(100)-oriented Si₀.₅Ge₀.₅ (2×1 reconstruction, starting termination of one H per dimer atom, subsequent HF uptake of 1.6 nm⁻²), recoil ejection of SiF2 from the surface, kick along the outward normal to the group SiF2 as a whole, which has 1 Si-Si and 1 Si-Ge bonds to the surface and whose Si lies 1.45 Å below the highest atom, 1.22 nm² cell at 0 K | r2SCAN molecular dynamics (remark: not checked against measurements) | residual outward E_trans of escaped SiF₂ (est., E_recoil = 4.909 eV): 0.04 eV | residual outward E_trans of escaped SiF₂ (est., E_recoil = 5.179 eV): 0.19 eV